{"compound": "P at the fcc Cu Σ5 (210)[001] symmetric tilt GB", "system": "Γ = 1/0.86 atoms/nm²", "method": "r2SCAN", "remark": "not checked against measurements", "free-surface segregation energy from a substitutional site in bulk Cu (negative if bound) (solute at its most stable site on either fracture surface) [eV]": -1.60}